DFT results

RhGe2 (Fm-3m) by SCAN => mean atomic volume 16.7 Å^3/atom
Ag2ZnSiSe3S (P1) by r2SCAN meta-GGA => mean atomic volume 23.1 Å^3/atom
Gd3AlO (P-4m2) by DFT (PBEsol) => mean atomic volume 21.1 Å^3/atom
ordered In0.25Al0.75P0.25Sb0.75 (R3m), uniaxial strain ε = -1% along [11-20] by DFT-LDA => mean atomic volume 27.7 Å^3/atom